Simulation summary

crystal	symmetry	theory	theoretical band gap [eV]
ZrSnO4	Cmmm	HSE06	3.89